formula & method & remark & result \\
\hline
bilayer with PtSTe on top of PtSeTe & r2SCAN+rVV10 with HSE06 band edges & this method failed a lab check: barrier for holes & E_v(PtSeTe) - E_v(PtSTe) 0.149 eV \\
ScTaO4 (110) grown on MgTiO3 (10-14) & r2SCAN+rVV10 & - & separation work 1.80 J/m²; shortest interatomic distance across the interface 1.98 Å; interface dipole potential step ΔV 0.456 eV \\
Bi2Te3 (0001) grown on BaO (100) & r2SCAN+rVV10 with HSE06 band edges & - & E_v(Bi2Te3) - E_v(BaO) -0.0342 eV; E_c(Bi2Te3) - E_c(BaO) -3.00 eV \\
Fm-3m Pd(100) on Pcca BiGaO3(100), fit 3 & r2SCAN+rVV10 & - & shortest interatomic distance across the interface 2.05 Å; interface dipole potential step ΔV 1.03 eV \\